DFT results

Within PBEsol on HSE06 geometries, As on the Ga site in gallium(III) arsenide (charge +1, spin 1/2, about Td symmetry, nucleus: As with 4 As at 2.53 to 2.54 Å, part of the defect, 2.53 Å from the atom with the most spin) (remark: the isotropic part lacks core polarization; in a test radical the isotropic part was over 25% off the all-electron value) is found to have an isotropic ⁷⁵As hyperfine coupling a of 2382 MHz and an axial ⁷⁵As hyperfine coupling b (A∥ = a + 2b) of 0.00 MHz.